Simulation summary

crystal & functional & remark & result & expt. \\
\hline
I41/amd TiO2(101) on P-4m2 AlInAs2(100) [zincblende (110)] & r2SCAN+rVV10 with HSE06 band edges & - & ΔE$_{v}$ (TiO$_{2}$ relative to AlInAs$_{2}$) -2.46 eV; ΔE$_{c}$ (TiO$_{2}$ relative to AlInAs$_{2}$) -0.26 eV & - \\
orthorhombic SnS(100) with an orthorhombic IrSi(101) overlayer & r2SCAN+rVV10 with HSE06 band edges & this method failed a lab check: a barrier's change between two metals on one substrate & n-type barrier height 0.67 eV; p-type barrier height 0.56 eV & - \\
cubic Ge(110) covered by cubic InP(110) & HSE & - & ΔE$_{v}$ (InP relative to Ge) -0.86 eV & the interface of Ge with InP: valence band offset 0.64 eV (in size, (110) face, amorphous Ge overlayer, photoemission) \\
trigonal Ta$_{2}$C(10$\bar{1}$0) on a monoclinic Ba$_{2}$TiO$_{4}$(010) substrate & r2SCAN+rVV10 & - & minimum atom–atom distance between film and substrate 1.99 Å; interface dipole 3.11 eV & - \\